| crystal | symmetry | method | remark | energy relative to the ordered Ima2 structure [meV/atom] |
|---|---|---|---|---|
| Ga1 Se1 Te1 Tl1 | P4/mbm | r²SCAN | doubtful: it includes the strain energy of another functional's geometry | -5.877 |
| ZrWC (zirconium tungsten carbide) | Fmmm | r2SCAN+rVV10 | doubtful: it includes the strain energy of another functional's geometry | -13.81 |
| Ga1 In1 Se1 Te1 | Pbcm | LDA | doubtful: it includes the strain energy of another functional's geometry | 0.732 |